DFT results

We ran DFT-r2SCAN on a (10-10) slab of erbium copper germanide (ErCuGe) (space group P63mc) (top layer a half layer of Er, then CuGe) and found that its work function is 2.40 eV. When a (110) slab of intermetallic Sr3Ir4Sn4 (space group I-43m) (top layer a half layer of Sr, then Sn) is calculated with DFT-r2SCAN, the surface energy is 1.12 J/m². When O vacancy in MgAl2O4 spinel (space group Fd-3m) is calculated with DFT-HSE06 (remark: further charges may be stable), the transition level above valence band (+2/+1) is 3.45 eV, the transition level below conduction band (+2/+1) is 3.72 eV, the transition level above valence band (+1/0) is 4.08 eV and the transition level below conduction band (+1/0) is 3.10 eV. We ran r2SCAN with HSE06 band edges on a chlorine-for-oxygen substitution (Cl_O) in bismuth molybdenum oxide (Bi10Mo3O24) (space group C2) (multiplicity 4, Wyckoff letter c, fractional position 0.18, 0.14, 0.84) (remark: further charges may be stable) and found that its transition level above valence band (+1/0) is 2.53 eV and its transition level below conduction band (+1/0) is 1.29 eV. We ran r2SCAN+rVV10 on a (100) slab of MnTe2S6 (space group C2/m) (top layer S, then Te) and found that its tensile surface stress averaged over directions is 0.2 N/m. When the (31-3) surface of Nb7P4 (space group C2/m) (ending in NbP over P) is calculated with DFT-r2SCAN, the surface energy is 1.97 J/m². We ran DFT-r2SCAN on a (110) slab of GeV4S8 (space group I-4m2) (top layer 2 S, then 2 S and 2 V) and found that its outer atoms move out from slab middle (S) is 0.01 Å. When a lithium-for-zinc substitution (Li_Zn) in Zn2AlO2N (space group Cmc21) is calculated with r2SCAN with HSE06 band edges (remark: further charges may be stable), the transition level above valence band (0/-1) is 1.65 eV and the transition level below conduction band (0/-1) is 1.66 eV.